compound & space group & case & theory & remark & surface energy [J/m²] \\
\hline
LaAlBr6 & P4122 & (101) surface & r2SCAN & perhaps lowered by a distortion & 0.09 \\
rhombohedral Ba5 F12 K2 & R3̄m, No. 166 & (0001)-oriented surface & r2SCAN+rVV10 & - & 0.23 \\
orthorhombic I5 In1 Sn2 & Cmcm, No. 63 & (110)-oriented surface & r2SCAN & - & 0.04 \\
hexagonal La1 Ni1 Zn1 & P6̄2m, No. 189 & (202̄1)-oriented surface, spin polarization neglected & PBEsol & - & 1.12 \\
rhombohedral O3 Te1 & R3̄c, No. 167 & (011̄5)-oriented surface & r2SCAN & - & 1.56 \\
In3Al7Sb10 & Cm & (150) surface & r2SCAN+rVV10 & - & 0.61 \\
trigonal Au2 In1 Te6 & P3̄1m, No. 162 & (31̄2̄1)-oriented surface & r2SCAN & - & 0.20 \\
monoclinic Cu1 S2 Tb1 & P2₁/c, No. 14 & (111̄)-oriented surface & r2SCAN+rVV10 & - & 0.81 \\
orthorhombic Al1 Au1 & Pnma, No. 62 & (111)-oriented surface & r2SCAN & - & 1.09 \\
orthorhombic Ga7 La1 Ni1 & Cmcm, No. 63 & (001)-oriented surface, spin polarization neglected & r2SCAN & perhaps lowered by a distortion & 0.76 \\
orthorhombic N12 Ni11 Y1 Zr36 & Pmm2, No. 25 & (101)-oriented surface, spin polarization neglected & r2SCAN & - & 1.71 \\
tetragonal Co1 Fe2 Mn1 & I4/mmm, No. 139 & (110)-oriented surface & r2SCAN & - & 2.54 \\
rhombohedral Ag5 O12 Sb4 & R3m, No. 160 & (022̄1)-oriented surface & r2SCAN & perhaps lowered by a distortion & 0.84 \\
tetragonal P1 S1 Th1 & P4/nmm, No. 129 & (001)-oriented surface & r2SCAN+rVV10 & - & 0.68 \\
monoclinic Gd8 O19 Si4 & P2₁, No. 4 & (100)-oriented surface & r2SCAN & may be polar & 0.83 \\
tetragonal BiOCl & P4/nmm, No. 129 & (001)-oriented surface & r2SCAN & - & 0.08 \\